Simulation summary

crystal & symmetry & case & method & result \\
\hline
PdPtSeBr$_2$ & Cm & temperature: 300, bands: hse06, carriers: electrons, doping: 19 & perturbation theory (r2SCAN) & electronic permittivity, as AMSET was given it 8.5 \\
rock-salt silver iodide & - & temperature: 300, carriers: holes, doping: 19 & DFT (r2SCAN) & electronic permittivity, as AMSET was given it 6.6 \\
defect chalcopyrite zinc gallium telluride & - & temperature: 300, bands: hse06, carriers: electrons, doping: 19 & perturbation theory (r2SCAN) & electronic permittivity, as AMSET was given it 9.1 \\
LaCuOS & P4/nmm & temperature: 300, bands: hse06, carriers: holes, doping: 19 & perturbation theory (r2SCAN) & electronic permittivity, as AMSET was given it 6.7 \\
beryllium silicate & R-3 & temperature: 300, bands: hse06, carriers: holes, doping: 19 & perturbation theory (r2SCAN) & electronic permittivity, as AMSET was given it 2.7 \\
Ba$_2$HgCdTe$_4$ & P2$_1$/m & temperature: 300, bands: hse06, carriers: electrons, doping: 19 & perturbation theory (r2SCAN) & electronic permittivity, as AMSET was given it 7.6 \\
Li6BeO4 & P63mc & temperature: 300, bands: hse06, carriers: holes, doping: 19 & perturbation theory (r2SCAN) & electronic permittivity, as AMSET was given it 2.8 \\
Li$_6$MgO$_4$ & P4$_2$/nmc & temperature: 300, bands: hse06, carriers: holes, doping: 19 & perturbation theory (r2SCAN) & electronic permittivity, as AMSET was given it 2.8 \\
KSnGeH & P3m1 & temperature: 300, bands: hse06, carriers: electrons, doping: 19 & perturbation theory (r2SCAN) & electronic permittivity, as AMSET was given it 10.0 \\
TlSmSe$_2$ & R-3m & temperature: 300, carriers: holes, doping: 19 & perturbation theory (PBEsol) & electronic permittivity, as AMSET was given it 8.8 \\
Th$_3$As$_4$ & I-43d & temperature: 600, bands: hse06, carriers: electrons, doping: 19 & perturbation theory (r2SCAN) & electronic permittivity, as AMSET was given it 19.9 \\
NaAlS$_2$ & R-3m & temperature: 300, bands: hse06, carriers: holes, doping: 19 & perturbation theory (r2SCAN) & electronic permittivity, as AMSET was given it 4.8 \\
Bi$_2$SeS$_2$ & R-3m & temperature: 300, bands: hse06, carriers: electrons, doping: 19 & perturbation theory (r2SCAN) & electronic permittivity, as AMSET was given it 12.6 \\
RbCuPdSe$_5$ & P2$_1$/m & - & perturbation theory (r2SCAN) & electronic permittivity, as AMSET was given it 8.3 \\
BeICl & I2$_1$2$_1$2$_1$ & temperature: 300, bands: hse06, carriers: holes, doping: 19 & perturbation theory (r2SCAN) & electronic permittivity, as AMSET was given it 3.3 \\
scandium oxysulfide & P-3m1 & temperature: 300, carriers: holes, doping: 19 & DFT (r2SCAN) & electronic permittivity, as AMSET was given it 5.8; static permittivity, as AMSET was given it 17.9; polar phonon's effective energy 65 meV; longitudinal modulus, as AMSET was given it 256 GPa \\